Simulation summary

Q: What does r2SCAN meta-GGA give for tetragonal Pt5SiBi (P4/mmm)?
A: The dNN(Pt–Si) is 2.45 angstrom and the dNN(Pt–Bi) is 2.82 angstrom.

Task: estimate the r²SCAN+rVV10 result for B2 thorium monoantimonide.
Answer: ωp 3.72 eV, RMS Fermi velocity 5.44 ×10⁵ m/s, bulk resistivity × electron mean free path 20.2 ×10⁻¹⁶ Ω m² and spin polarization P of the electric current 17 %

Q: What does r2SCAN meta-GGA give for orthorhombic WBa3O5I2 (Cmcm)?
A: The dNN(W–O) is 1.72 angstrom, the dNN(Ba–O) is 2.64 angstrom, the dNN(Ba–I) is 3.48 angstrom and the dNN(O–I) is 3.50 angstrom.

Task: estimate the r2SCAN meta-GGA result for rhombohedral Bi2Ni3S2 (R-3m).
Answer: N_3d(EF) of Ni in states/(eV·Ni atom) 0.40, N_6s(EF) of Bi in states/(eV·Bi atom) 0.018, N_6p(EF) of Bi in states/(eV·Bi atom) 0.53 and N_3p(EF) of S in states/(eV·S atom) 0.17